According to BEEF-vdW, Zn substituting for Cu (site 3 of 3) in Co3Cu (P3m1) (16.7% Zn) has an average DOS within approximately ±0.4 eV of the Fermi level of 0.876 states/eV per atom, a degree of spin polarisation around E<sub>F</sub> of -61.80 %, a net spin magnetic moment per cell of 28.62 μ_B and a highest spin moment of any atom of 1.648 μ_B.
According to r2SCAN, the point defect V<sub>Sn</sub> (q = 0) (site 1 of 2) in tin selenide Sn<sub>3</sub>Se<sub>4</sub> (R-3m) (calculated in a cell of 28 atoms) has an average DOS within approximately ±0.4 eV of the Fermi level of 0.393 states/eV per atom.
According to MS-B86bl, the point defect V<sub>Ag</sub> (q = 0) in Sc<sub>2</sub>Zr<sub>2</sub>Ag intermetallic (I4/mmm) (calculated in a cell of 25 atoms) has an average DOS within approximately ±0.4 eV of the Fermi level of 1.280 states/eV per atom.
At the HISS level, the tantalum scandium niobium carbide Ta<sub>15</sub>ScNb<sub>14</sub>C<sub>15</sub> (P31m) shows an average DOS within approximately ±0.4 eV of the Fermi level of 0.217 states/eV per atom.
At the r2SCAN level, the point defect V<sub>Ge</sub> (q = 0) in zirconium copper gallium germanide ZrCuGaGe (P4/nmm) (calculated in a cell of 32 atoms) shows an average DOS within approximately ±0.4 eV of the Fermi level of 0.509 states/eV per atom.
At the SOGGA11 level, the point defect W<sub>Sc</sub> in NiAs-type scandium monotelluride (doped with 5.56% tungsten) shows an average DOS within approximately ±0.4 eV of the Fermi level of 0.806 states/eV per atom.
According to rev-vdW-DF2, CaMg<sub>8</sub>Rh<sub>4</sub> intermetallic (I4/mmm) (remark: doubtful: the average over energy may be far from the value at the Fermi level itself, and can even change the other way) has an average DOS within approximately ±0.4 eV of the Fermi level of 0.556 states/eV per atom.
According to rVV10, the zirconium niobium telluride Zr<sub>3</sub>NbTe<sub>8</sub> (R-3m) has an average DOS within approximately ±0.4 eV of the Fermi level of 0.499 states/eV per atom.
At the TM level, Ge substituting for Ga in Ti2MoGa2 (P4/mbm) (1 in 12) shows an average DOS within approximately ±0.4 eV of the Fermi level of 0.640 states/eV per atom.
At the HSE06 level, MgPtTe (F-43m) shows an average DOS within approximately ±0.4 eV of the Fermi level of 0.109 states/eV per atom.
At the HSE12 level, Ti<sub>6</sub>CuAl<sub>5</sub> intermetallic (Cmmm) shows an average DOS within approximately ±0.4 eV of the Fermi level of 0.556 states/eV per atom.
At the HSEsol level, MgScPt<sub>6</sub> intermetallic (P4/mmm) shows an average DOS within approximately ±0.4 eV of the Fermi level of 0.554 states/eV per atom.